Simulation summary

Task: estimate the r²SCAN result for BaSr4Nb4O15 in No. 156 (remark: doubtful: the cell and its end members may not have kept one structure).
Answer: formation energy referenced to the P-3m1 phases of Ba5Nb4O15 and Sr5Nb4O15 -1.386 meV/atom